According to DFT-r2SCAN, β-Si3N4 [P63/m] has a distance from Si to N (the 4 nearest N) of 1.73 Å and a stretching force constant between Si and N (the 4 nearest N) of 15.8 eV/Å².
At the DFT-HSE06 level, interstitial Si in BN [F-43m] (neutral) (remark: from a small supercell, whose images affect the defect strongly) shows a distance from Si to N (the 2 nearest N) of 1.72 Å, a stretching force constant between Si and N (the 2 nearest N) of 20.7 eV/Å², a distance from Si to N (the 3rd nearest N) of 1.76 Å, a stretching force constant between Si and N (the 3rd nearest N) of 16.0 eV/Å², a distance from Si to N (the 4th nearest N) of 1.87 Å and a stretching force constant between Si and N (the 4th nearest N) of 5.7 eV/Å².